compound, space group, system, theory, remark, axial part b of the tungsten-183 hyperfine interaction (A∥ = a_iso + 2b) [MHz]
monoclinic HfO2, P21/c, "S on O's site next to W on Hf's site, charge 0, spin 1, on the O site with 3 Hf at a mean 2.08 Å, about C1 symmetry, nucleus: W with 6 O at 2.07 to 2.18 Å and 1 S at 2.28 Å, part of the defect and with the most spin", r²SCAN on HSE06 geometries, "transition-metal guests' couplings missed their lab check; the orbital term is left out, and may be large; the isotropic part lacks core polarization; in a test radical the isotropic part was over 25% off the all-electron value", 8.69
HfZrO4, Pc, "Al on Hf's site next to W on Hf's site, polar orthorhombic phase, Hf and Zr in alternate (001) planes, charge -1, spin 1, about C1 symmetry, nucleus: W with 7 O at 1.98 to 2.31 Å, part of the defect and with the most spin", DFT-HSE06, "transition-metal guests' couplings missed their lab check; the orbital term is left out, and may be large; the isotropic part lacks core polarization; in a test radical the isotropic part was over 25% off the all-electron value", 10.1
indium gallium zinc oxide, P2/m, "W-on-In substitution, Ga and Zn ordered in rows, charge +2, spin 1/2, on the In site with 6 O at a mean 2.19 Å, about Ci symmetry, nucleus: W with 6 O at 1.92 to 2.04 Å, part of the defect and with the most spin", DFT-HSE06, "transition-metal guests' couplings missed their lab check; sensitive to the k-mesh; the orbital term is left out, and may be large; the isotropic part lacks core polarization; in a test radical the isotropic part was over 25% off the all-electron value", -33.0